Simulation summary

Al at the Mo/β-Si3N4 coincidence phase boundary, (110) plane of Mo against (0001) plane of β-Si3N4 (1 solute per 1.05 nm², 15:2 surface unit cell match, twist angle 19.5°, Si3N4 strain 3.6% and 1.5%) was studied in r2SCAN (remark: this method missed its lab check; an idealized interface, with no sites tried inside the Si3N4; the fracture surfaces are metastable; may not be fully relaxed; includes a transfer of charge that parted faces wouldn't have), where its change in Griffith work of interfacial separation per solute atom (Rice-Wang, negative if embrittling), solute on the Si3N4 fracture surface equals -2.57 eV and its change in work of separation per unit area, solute on the Si3N4 fracture surface equals -0.39 J/m2.
rhodium silicide (Rh2Si) [Pnma] was studied in RPBE (remark: not checked against measurements), where its Schottky defect formation energy per formula unit, non-interacting defects equals 4.01 eV, its antisite pair formation energy (non-interacting defects) equals 3.86 eV, its Rh Frenkel pair formation energy for well-separated defects equals 5.14 eV and its Si Frenkel pair formation energy for well-separated defects equals 4.99 eV.